Computed values

| compound | symmetry | case | method | result |
|---|---|---|---|---|
| zirconium titanium silicide ZrTi<sub>3</sub>Si<sub>8</sub> | Amm2 | V<sub>Si</sub><sup>0</sup> (next to 2 Si, 4 Ti and 2 Zr), 36 atoms per supercell, pure elements as reference | r2SCAN meta-GGA | formation energy 0.91 eV |
| NiAl<sub>2</sub> intermetallic | P2<sub>1</sub>/m | - | optB88-vdW | density of states within about 0.2 eV of the Fermi level 0.457 states/eV per atom |
| RbKBa<sub>3</sub>Sr<sub>3</sub> intermetallic | Pm | - | r2SCAN meta-GGA | mean distance from Ba to its 12 nearest neighbours 4.539 Å; mean distance from Sr to its 12 nearest neighbours 4.532 Å |
| BiTaSe4 | - | sheet | r2SCAN meta-GGA | work function 5.70 eV |